Compound & Symmetry & System & Method & Result \\
\hline
Sr2FeO2F2 & I4/mmm & -2.4% uniaxial strain along [110] & PET-OMat-S (machine-learned potential) & lowest optical phonon at the zone centre (negative if imaginary) 109.8 cm⁻¹ \\
Os2S5 & C2/m & - & TM & volume 20 Å³ per atom \\
Zr2TaRh9 & P-3m1 & - & r2SCAN meta-GGA & density of states within about 0.4 eV of the Fermi level 0.734 states/eV per atom; highest zone-centre vibration of the computed cell 239.9 cm⁻¹; energy of mixing from TaRh3 and ZrRh3 in the Pm-3m structure -4.363 meV/atom \\
LiHf2Ti & P4/mmm & - & HSE06 hybrid DFT & formation energy 0.2 eV per atom \\